PdRhHf4 in Cmmm
functional: PET-OMat-S (machine-learned potential)
V/N: 19.1 Å^3/atom

Si5Ge3SnC in Cm
functional: DFT-PBEsol
V/N: 19.7 Å^3/atom

HgRh2Pd2La in Imm2
functional: DFT-r2SCAN
V/N: 18.3 Å^3/atom

Ta2PtSe6 in C2/m
functional: r2SCAN+rVV10
V/N: 22.3 Å^3/atom